First-principles data

When Na2AlGaSSe3 (space group P1) is calculated with MACE-MPA-0 (machine-learned potential), the E_form is -0.99 eV atom⁻¹.

When Bi2Al2Te3S3 (space group Pm) is calculated with r²SCAN+D3(BJ), the E_form is -0.51 eV atom⁻¹.

When Ga4Al3P4As3 (space group Imm2) is calculated with PET-OMat-S (machine-learned potential), the E_form is -0.46 eV atom⁻¹.

When SrLaRu2Pb2 (space group P4mm) is calculated with r²SCAN+SOC, the E_form is -0.30 eV atom⁻¹.

We ran DFT-HSE06 on Ir2ZnGa (space group Fm-3m) and found that its E_form is -0.52 eV atom⁻¹.

We ran BEEF-vdW on La2Cu2S5 (space group P42/m) and found that its E_form is -1.30 eV atom⁻¹.

We ran PET-OMAD-S (machine-learned potential) on Pb3Cd2Sn3S8 (space group Cm) and found that its E_form is -0.51 eV atom⁻¹.

We ran MS2 on PbSnTe2 (space group Pmm2) (remark: doubtful: it includes the strain energy of another functional's geometry) and found that its E_form is -0.30 eV atom⁻¹.

When C10H8I2N2Pt (space group C2/c) is calculated with MACE-MPA-0 (machine-learned potential) (remark: doubtful: it includes the strain energy of another functional's geometry), the E_form is -0.07 eV atom⁻¹.

We ran MACE-MPA-0 (machine-learned potential) on Zr3Ni4Zn2 (space group C2/m) and found that its E_form is -0.37 eV atom⁻¹.

When TaCu5Al4 (space group P4/mmm) is calculated with DFT-r2SCAN, the E_form is -0.17 eV atom⁻¹.

We ran PET-OMat-S (machine-learned potential) on MgCoGe (space group P4/nmm) and found that its E_form is -0.29 eV atom⁻¹.

We ran SevenNet-0 (machine-learned potential) on Mo7Pt (space group P4/mmm) and found that its E_form is -0.10 eV atom⁻¹.

When CoRh (space group Pnma) is calculated with PET-OMat-S (machine-learned potential), the E_form is 0.04 eV atom⁻¹.

When CsAlTe2 (space group Immm) is calculated with DFT-HSE06, the E_form is -0.97 eV atom⁻¹.

We ran PET-OMAD-S (machine-learned potential) on SrPtSbAs (space group Cm) and found that its E_form is -0.76 eV atom⁻¹.